Calculated properties

We ran DFT (r2SCAN) on trigonal SiO2 in P3121 (alpha-quartz form, pure shear stress on (01-11) along [2-1-10], cell otherwise relaxed) (remark: the indices depend on the axes' setting, which may be turned 180° about c from the usual one) and found that its length of the most stretched Si–O bond at 35% shear strain is 1.703 angstrom.